At the GGA-PBEsol level, In3NPAs [Imm2] shows a longest As bond length in the first coordination shell of 2.583 Å.

At the GGA-PBE level, CdSb-type ZnAs (+2.4% uniaxial strain parallel to [010]) shows a longest As bond length in the first coordination shell of 2.705 Å and an average transverse strain of -0.619 %.

According to GGA-PBEsol, In₂GaAsSb₂ [Pmn2₁] (-1.2% uniaxial strain parallel to [100]) has a longest As bond length in the first coordination shell of 2.664 Å and an average transverse strain of 0.323 %.

According to GGA-PBEsol, Al₃As₂Sb [Imm2] (+1% uniaxial strain parallel to [010]) has a longest As bond length in the first coordination shell of 2.487 Å and an average transverse strain of -0.264 %.

According to GGA-PBE, Ca₂Cd₂SbAsI₂ [Fmm2] has a longest As bond length in the first coordination shell of 2.863 Å.

At the GGA-PBE level, Ga₂PAs [Cm] (+3% (001) biaxial strain) shows a longest As bond length in the first coordination shell of 2.529 Å and an out-of-plane strain ε⊥ for the (001) orientation of -1.924 %.

At the GGA-PBE level, Ga₈P₅As₃ [Pm] (+0.5% (100) biaxial strain) shows a longest As bond length in the first coordination shell of 2.487 Å and an out-of-plane strain ε⊥ for the (100) orientation of -0.252 %.

At the GGA-PBE level, TaNb₃As₂P₂ [Cm] (-0.8% uniaxial strain parallel to [010]) shows a longest As bond length in the first coordination shell of 2.646 Å and an average transverse strain of 0.267 %.

At the GGA-PBE level, Ga8As5Sb3 [Cm] (+0.5% uniaxial strain along [001]) shows a longest As bond length in the first coordination shell of 2.561 Å and an average transverse strain of -0.111 %.

At the r²SCAN level, ruthenarsenite (RuAs) (-1% uniaxial strain parallel to [001]) shows a longest As bond length in the first coordination shell of 2.565 Å and an average transverse strain of 0.422 %.

According to GGA-PBEsol, B₃NPAs [Cm] (under 2.5 GPa) has a longest As bond length in the first coordination shell of 2.075 Å and a change in cell volume of -1.342 %.

At the LDA level, In₄Ga₂P₃As₃ [Cm] (+1.5% (001) biaxial strain) shows a longest As bond length in the first coordination shell of 2.612 Å and an out-of-plane strain ε⊥ for the (001) orientation of -0.935 %.